We ran transition-state theory with Eckart tunneling on ωB97M-V//ωB97X-D3(BJ) on the gas-phase ligand exchange PtCl2(CO)2 + SiH2Cl2 → PtHCl(CO)2 + SiHCl3 (remark: not checked against measurements) and found that its log10 of the reaction probability per collision (100 °C, high-pressure limit) is -20.5, its log10 of the reaction probability per collision (200 °C, high-pressure limit) is -17.4, its log10 of the reaction probability per collision (300 °C, high-pressure limit) is -15.4 and its log10 of the reaction probability per collision (400 °C, high-pressure limit) is -14.0.
When nitrogen replacing phosphorus (NP) in zinc-blende BP [F-43m, #216] (with 1 × 10²⁰ cm⁻³ of charge-neutral defects) is calculated with HSE06 (partly with r2SCAN force constants) + T-matrix and Boltzmann transport (remark: the same calculation in r2SCAN missed its lab check), the mean phonon-defect scattering rate from the force-constant change alone (1.5 THz) is 0.0019 ns⁻¹, the mean phonon-defect scattering rate from the force-constant change alone (2 THz) is 0.0067 ns⁻¹, the mean phonon-defect scattering rate from the force-constant change alone (3 THz) is 0.045 ns⁻¹, the mean phonon-defect scattering rate from the force-constant change alone (4 THz) is 0.20 ns⁻¹, the mean phonon-defect scattering rate from the force-constant change alone (6 THz) is 1.9 ns⁻¹ and the mean phonon-defect scattering rate from the force-constant change alone (8 THz) is 12 ns⁻¹.
We ran r2SCAN with semicore states on an O atom (bonded to 1 Ga and 2 Zn at 1.80 to 1.93 Å) (the 2nd highest in coupling of 3 such) in amorphous GaZnO_x (Ga/Zn = 2/1) (pristine, quenched model 2) (remark: such values missed their lab check; a learned potential made the glass) and found that its quadrupole coupling C_Q of ¹⁷O is 5.59 MHz.
We ran HSE06 on r2SCAN geometries on an O atom (bonded to 1 In and 2 Ga at 1.87 to 2.20 Å) in low-density amorphous structure of InGaZnO<sub>4</sub> at 5.53 grams per cubic centimetre (pristine, quenched model 6) (remark: such values missed their lab check; a learned potential made the glass) and found that its quadrupole coupling C_Q of ¹⁷O is 6.27 MHz.
When wurtzite Al0.67Sc0.33N with B on 8.33% of the cation sites ((0001) film at -2% biaxial strain, one quasi-random Al28Sc16B4N48 cell, lowest unconstrained path found for polarization reversal in 48 formula units) is calculated with r2SCAN+rVV10, the volume per cation site (at the transition state) is 22.33 Å³, the c/a ratio (at the transition state) is 1.603 and the calculated band gap (at the transition state) is 3.0 eV.
We ran transition-state theory with Eckart tunneling on r2SCAN-D4//ωB97X-D3(BJ) on the gas-phase protolysis Ru(C2H5)Cp(CO)2 + HN(CH3)2 → Ru(N(CH3)2)Cp(CO)2 + C2H6 (remark: the same calculation in ωB97M-V missed its lab check on rates) and found that its log10 of the rate constant in cm³ molecule⁻¹ s⁻¹ (100 °C, high-pressure limit) is -41.9, its log10 of the rate constant in cm³ molecule⁻¹ s⁻¹ (200 °C, high-pressure limit) is -36.5, its log10 of the rate constant in cm³ molecule⁻¹ s⁻¹ (300 °C, high-pressure limit) is -32.7 and its log10 of the rate constant in cm³ molecule⁻¹ s⁻¹ (400 °C, high-pressure limit) is -30.1.
When the reaction Mo(CO)6 → Mo(CO)5* + CO* at a full inhibitor layer of butanethiol (bound by BuSH → C4H9S* + ½ H2; 5.9 per nm²), less one molecule per cell, on clean Mo(110) (A = 1.54 nm² per cell) is calculated with rev-vdW-DF2//r2SCAN+rVV10 (remark: not checked against measurements; a higher saddle may lie on the way; from a constrained structure, not a true saddle; the inhibitors move aside, over an unknown barrier), the transition-state energy (relative to the separated reactants) is -1.09 eV and the shift of the transition-state energy by the inhibitor (inhibited less uninhibited surface, each at its best site) is 3.53 eV.
When the NH<sub>2</sub>O⁻-induced splitting of the Si–N bond of the water-solvated silicon nitride cluster Si(NH<sub>2</sub>)<sub>3</sub>-NH<sub>2</sub> (extra explicit waters: 3, etchant: 1 M, mechanism: associative) is calculated with ωB97M-V/SMD//B3LYP-D4 (remark: this method missed its lab check), the electronic energy of the product complex relative to the separated reactants is -84.4 kJ/mol.
We ran r2SCAN (VASP) on In on Ga's site at the antiphase boundary on (110) in GaP [F-43m] (after sliding sideways from the ideal structure, charge 0) and found that its Bader charge of In (on the site nearest the fault plane) is 0.7 e, its shortest In-P distance (on the site nearest the fault plane) is 2.501 Å, its displacement of In off its site (on the site nearest the fault plane) is 0.03 Å, its Bader charge of In (far from the fault) is 0.9 e, its shortest In-P distance (far from the fault) is 2.500 Å and its displacement of In off its site (far from the fault) is 0.00 Å.
We ran r²SCAN on an O atom (bonded to 1 In and 2 Ga; 2.51 Å from the defect) at an O vacancy holding one H (charge +1; as H on metal; the missing O was bonded to 1 In, 1 Ga and 1 Zn; nearest metals Ga at 1.8 Å, In at 2.1 Å, Zn at 2.5 Å, Ga at 2.8 Å and Zn at 3.4 Å) in amorphous In-Ga-Zn oxide (In:Ga:Zn = 1:2:1) (remark: such values missed their lab check; a learned potential made the glass) and found that its quadrupole coupling C_Q of ¹⁷O is 4.48 MHz and its field-gradient asymmetry η is 0.71.
When the jump of one host Ca atom into a neighboring Ca vacancy in CaSi [Cmcm] (3.83 Å jump with fractional vector -0.5, -0.22, -0.5) is calculated with r2SCAN + a wind-force scattering model (remark: this method missed its lab check; the calculated sign isn't robust), the electron-wind coefficient K, the wind's effective charge times the resistivity (negative if pushed along the electron flow) (current along the jump) is 20 μΩ cm, the electron-wind coefficient K, the wind's effective charge times the resistivity (negative if pushed along the electron flow) (current along a) is 2 μΩ cm, the electron-wind coefficient K, the wind's effective charge times the resistivity (negative if pushed along the electron flow) (current along b) is 35 μΩ cm and the electron-wind coefficient K, the wind's effective charge times the resistivity (negative if pushed along the electron flow) (current along c) is 20 μΩ cm.
When rock-salt TiC [Fm-3m] is calculated with PBEsol (remark: not checked against measurements), the electron-phonon coupling constant λ is 0.199, the transport electron-phonon coupling constant λ_tr is 0.217 and the logarithmic average phonon energy ω_log is 50.0 meV.